crystal & space group & system & method & result & experiment \\
\hline
Fe$_2$Ni(10$\bar{1}$0) slab & P$\bar{3}$m1, No. 164 & 13.5 Å film & LDA & mean nearest-neighbour distance 2.325 Å; slab thickness between the outermost nuclei 12.10 Å; minimum nearest-neighbour distance 2.250 Å & - \\
wurtzite HgTe(10$\bar{1}$0) slab & - & 15.9 Å film & PBEsol & E$_{vac}$ − E$_{CBM}$ 4.63 eV & HgTe (F-43m): electron affinity 5.5 eV \\